First-principles data

Compound	System	Method	Remark	Result
amorphous HfSiO4	reaction Si-O + NH3 → Si-NH2 + H-O of one molecule with one Si-O bond, at one 1.59 Å bond picked for a low transition state, with the attacked Si bonded to 4 O, and the leaving O to 1 Si and 1 Hf at an angle of 117° to the bond	transition-state theory on r2SCAN+rVV10	not checked against measurements; a learned potential made the glass; other bonds change too; the search is unsure in glasses with a metal; includes the molecule's move from another atom, where it may react more easily; the attacked bond doesn't fully break; no tunnelling or back reaction	intrinsic rate constant at 400 °C with the molecule in place at the bond (log10 of the value in s⁻¹) 0.5; intrinsic rate constant at 900 °C with the molecule in place at the bond (log10 of the value in s⁻¹) 5.7
inward diffusion of N at the Si-terminated tetragonal WSi2(112) surface	the most weakly bound atom of an adsorbed layer of 9.7 N atoms/nm² (8 per cell), with the others left on the surface, from its most stable site up to 2.15 Å deep to that 2.15 to 4.3 Å deep	rev-vdW-DF2 + harmonic transition-state theory	not checked against measurements; the layer reconstructs the surface, and other reconstructions may be lower	log₁₀ rate constant (s⁻¹) at 200 °C -19.2; log₁₀ rate constant (s⁻¹) at 300 °C -13.5; log₁₀ rate constant (s⁻¹) at 400 °C -9.6
out-diffusion of nitrogen at the (111) face of platinum	5 N adatoms per cell (10.6 per nm²), the least tightly bound one going from its lowest-energy absorbed state 2.15–4.3 Å deep to the lowest-energy one up to 2.15 Å deep, the rest staying on the surface	RPBE + harmonic transition-state theory on rescaled rev-vdW-DF2 geometries and vibrations	not checked against measurements	log₁₀ rate constant (s⁻¹) at 200 °C -4.7; log₁₀ rate constant (s⁻¹) at 300 °C -1.5; log₁₀ rate constant (s⁻¹) at 400 °C 0.7
organosilicate glass (SiCOH) with CH3/Si = 1/3 (Si₃₀C₁₀O₅₅H₃₀ model)	reaction Si-CH3 + CH3OH → Si-OCH3 + CH4 of one molecule with one Si-CH3 bond, bond length 1.83 Å at one typical site, attacked Si: O 1.61, 1.62, 1.64 Å, C 1.83 Å, leaving C neighbours 3 H and 1 Si, angles with the bond 110°, 111°, 112°	transition-state theory on r2SCAN+rVV10	not checked against measurements; the glass is a bond-switching model; may be several orders of magnitude too high; no tunnelling or back reaction	intrinsic rate constant at 25 °C with the molecule in place at the bond (log10 of the value in s⁻¹) -14.4; log10 per-bond rate (s⁻¹, equilibrated with 1 bar of gas, 25 °C) -20.9